Simulation summary

rutile germanium dioxide (P4_2/mnm), Cu incorporated on the Ge sublattice, charge +1, spin 2, about C2v symmetry, nucleus: O with 2 Ge at 1.83 to 1.87 Å and 1 Cu at 1.90 Å, 1.9 Å from the atom with the most spin, mean of 2 alike | HSE06 | p-orbital spin population in the atom's PAW sphere: 0.145 electrons
hexagonal boron nitride, Al incorporated on the B sublattice neighboring Be incorporated on the B sublattice, at the measured lattice, charge +1, spin 1, about C1 symmetry, nucleus: N with 2 B at 1.42 Å and 1 Be at 1.55 Å, 2.54 Å from the atom with the most spin | HSE06 | p-orbital spin population in the atom's PAW sphere: 0.098 electrons
ordered Hf0.5Zr0.5O2 (Pc), La incorporated on the Hf sublattice neighboring Y incorporated on the Zr sublattice, polar orthorhombic phase, Hf and Zr in alternate (001) planes, charge -1, spin 1/2, about C1 symmetry, nucleus: O with 2 Hf at 2.05 to 2.12 Å and 1 Zr at 2.17 Å, 2.71 Å from the atom with the most spin | HSE06 (remark: this charge is never the stable one; the defect's images may have set the spin's place) | p-orbital spin population in the atom's PAW sphere: 0.029 electrons
baddeleyite (zirconia), Ga incorporated on the Zr sublattice neighboring Nb incorporated on the Zr sublattice, charge +1, spin 1/2, about C1 symmetry, nucleus: O with 1 Ga at 2.15 Å and 2 Zr at 2.27 to 2.31 Å, with the most spin | HSE06 (remark: a lower, rearranged state exists) | p-orbital spin population in the atom's PAW sphere: 0.704 electrons
alpha-quartz SiO2 (P3221), Ge on Si's site next to S on O's site, charge -1, spin 1/2, about C1 symmetry, nucleus: O with 1 Si at 1.59 Å and 1 Ge at 1.81 Å, 1.81 Å from the atom with the most spin | HSE06 (remark: a lower, rearranged state exists) | p-orbital spin population in the atom's PAW sphere: 0.020 electrons
baddeleyite-type hafnium oxide, Mg incorporated on the Hf sublattice neighboring Sn incorporated on the Hf sublattice, charge -1, spin 1/2, about C1 symmetry, nucleus: O with 2 Hf at 1.98 to 2.01 Å and 1 Mg at 2.13 Å, 2.73 Å from the atom with the most spin | HSE06 (remark: this charge is never the stable one) | p-orbital spin population in the atom's PAW sphere: 0.028 electrons
tetragonal hafnium silicate (HfSiO4) (I4_1/amd), F incorporated on the O sublattice neighboring Ti incorporated on the Hf sublattice, charge -1, spin 1, about Cs symmetry, nucleus: O with 1 Si at 1.60 Å, 1 Hf at 2.17 Å and 1 Ti at 2.19 Å, 2.19 Å from the atom with the most spin, mean of 2 alike | HSE06 | p-orbital spin population in the atom's PAW sphere: -0.001 electrons
wurtzite aluminum nitride (P6_3mc), Mg incorporated on the Al sublattice neighboring Y incorporated on the Al sublattice, charge +1, spin 1, about C1 symmetry, nucleus: N with 3 Al at 1.90 to 1.94 Å and 1 Mg at 2.11 Å, 3.09 Å from the atom with the most spin | HSE06 | p-orbital spin population in the atom's PAW sphere: 0.449 electrons
β-gallium oxide, Ca incorporated on the Ga sublattice neighboring Fe incorporated on the Ga sublattice, charge +1, spin 3/2, on the Ga site with 6 O at a mean 2.00 Å and the Ga site with 6 O at a mean 2.00 Å, about C1 symmetry, nucleus: O with 1 Fe at 1.74 Å, 1 Ga at 1.92 Å and 1 Ca at 2.28 Å, 1.74 Å from the atom with the most spin | HSE06 (remark: the ground state is unsure) | p-orbital spin population in the atom's PAW sphere: 0.162 electrons
sapphire (alumina), C incorporated on the O sublattice neighboring Ga incorporated on the Al sublattice, charge -1, spin 1/2, about C1 symmetry, nucleus: O with 4 Al at 1.86 to 1.96 Å, 2.7 Å from the atom with the most spin, mean of 2 alike | HSE06 | p-orbital spin population in the atom's PAW sphere: 0.028 electrons
B1 magnesium oxide, Ga incorporated on the Mg sublattice neighboring N incorporated on the O sublattice, charge -1, spin 1/2, about C4v symmetry, nucleus: O with 6 Mg at 2.08 to 2.14 Å, 4.91 Å from the atom with the most spin, mean of 4 alike | HSE06 (remark: this charge is never the stable one) | p-orbital spin population in the atom's PAW sphere: 0.001 electrons
wurtzite zinc oxide, Cu incorporated on the Zn sublattice neighboring Na incorporated on the Zn sublattice, charge -1, spin 1/2, about Cs symmetry, nucleus: O with 3 Zn at 1.95 to 1.97 Å and 1 Cu at 2.00 Å, 2.0 Å from the atom with the most spin, mean of 2 alike | HSE06 | p-orbital spin population in the atom's PAW sphere: 0.034 electrons